{"compound": "Ge2As2O7", "space_group": "P-1", "method": "r2SCAN", "shortest Ge–O bond length [Å]": 1.74, "shortest As–O bond length [Å]": 1.77}
{"compound": "C9H7NO4", "space_group": "P21", "method": "r²SCAN+rVV10", "shortest H–O bond length [Å]": 1.01, "shortest C–H bond length [Å]": 1.08, "shortest O–N bond length [Å]": 1.23, "shortest C–O bond length [Å]": 1.24, "NN C–C separation [Å]": 1.34}